Calculated properties

- amorphous Ga-Zn oxide (Ga:Zn = 2:1), Ga atom (bonded to 4 O at 1.84 to 1.89 Å) (the lower in coupling of 2 such), defect-free, quenched sample 4: DFT-r2SCAN (remark: such values missed their lab check; a learned potential made the glass) quadrupole coupling C_Q of ⁷¹Ga 9.9 MHz, field-gradient asymmetry η 0.78
- amorphous gallium zinc oxide with an atomic Ga:Zn ratio of 1:1, Ga atom (neighbours O at 1.82, 1.87 and 1.92 Å; H at 1.54 Å; nearest metal Zn at 2.96 Å; 1.54 Å from the defect) at an O vacancy holding one H (charge -1; as H on metal; the missing O was bonded to 2 Ga and 1 Zn; nearest metals Zn at 1.7 Å, Ga at 1.7 Å, Ga at 2.1 Å, Zn at 3.4 Å and Ga at 3.5 Å): DFT-r2SCAN (remark: such values missed their lab check; a learned potential made the glass; metals trap two of the electrons) quadrupole coupling C_Q of ⁷¹Ga -30.2 MHz, field-gradient asymmetry η 0.28
- amorphous 2:3:1 indium-gallium-zinc oxide, Ga atom (bonded to 4 O; 2.47 Å from the defect) at an O vacancy holding one H (charge +1; as H on metal; the missing O was bonded to 1 In and 2 Ga; nearest metals Ga at 1.8 Å, In at 2.2 Å, Ga at 2.5 Å, Ga at 3.4 Å and Ga at 3.8 Å): LAK on r2SCAN geometries (remark: such values missed their lab check; a learned potential made the glass) quadrupole coupling C_Q of ⁷¹Ga 29.3 MHz